Computed values

Calculations on La3Ni2Si3 (space group Cmcm) with r²SCAN yield a mean imaginary dielectric constant ε₂ due to interband transitions at wavelengths of 800 to 2500 nm of 30.
With r²SCAN, we obtain for ScPd5Au6 (space group Immm) a mean imaginary dielectric constant ε₂ due to interband transitions at wavelengths of 800 to 2500 nm of 31.
Calculations on ZrRhCu (space group Imm2) with r²SCAN yield a mean imaginary dielectric constant ε₂ due to interband transitions at wavelengths of 800 to 2500 nm of 25.
With r²SCAN, we obtain for MgIr4Al3 (space group P4/mmm) a mean imaginary dielectric constant ε₂ due to interband transitions at wavelengths of 800 to 2500 nm of 12.
With r²SCAN, we obtain for BaCaPt₂Sn₂ (space group P3̄m1) a mean imaginary dielectric constant ε₂ due to interband transitions at wavelengths of 800 to 2500 nm of 16.
With r²SCAN, we obtain for Ce₂Ir₃Cu (space group R3̄m) a mean imaginary dielectric constant ε₂ due to interband transitions at wavelengths of 800 to 2500 nm of 64.
Calculations on Hf₆WBi₂ (space group P6̄2m) with r²SCAN yield a mean imaginary dielectric constant ε₂ due to interband transitions at wavelengths of 800 to 2500 nm of 38.
With r²SCAN, we obtain for LaNiAl (space group P21/c) a mean imaginary dielectric constant ε₂ due to interband transitions at wavelengths of 800 to 2500 nm of 35.
Calculations on YMgSb (space group I4/mmm) with r2SCAN+rVV10 yield a mean imaginary dielectric constant ε₂ due to interband transitions at wavelengths of 800 to 2500 nm of 17.
With r2SCAN+rVV10, we obtain for AuScTe2 (space group Amm2) a mean imaginary dielectric constant ε₂ due to interband transitions at wavelengths of 800 to 2500 nm of 5.8.
With r2SCAN+rVV10, we obtain for LaCuBi₂ (space group P4/nmm) a mean imaginary dielectric constant ε₂ due to interband transitions at wavelengths of 800 to 2500 nm of 16.
Calculations on SrCaAgGe (space group F4̄3m) with r²SCAN yield a mean imaginary dielectric constant ε₂ due to interband transitions at wavelengths of 800 to 2500 nm of 16.
Calculations on La₂IrSn₂ (space group C2/m) with r²SCAN yield a mean imaginary dielectric constant ε₂ due to interband transitions at wavelengths of 800 to 2500 nm of 23.
With r²SCAN, we obtain for CaRuGa (space group P4/nmm) a mean imaginary dielectric constant ε₂ due to interband transitions at wavelengths of 800 to 2500 nm of 8.4.
With r²SCAN, we obtain for La₃Rh₂Cu₄ (space group C2/m) a mean imaginary dielectric constant ε₂ due to interband transitions at wavelengths of 800 to 2500 nm of 31.
Calculations on ZrMn4P2 (space group P42/mnm) with r²SCAN yield a mean imaginary dielectric constant ε₂ due to interband transitions at wavelengths of 800 to 2500 nm of 38.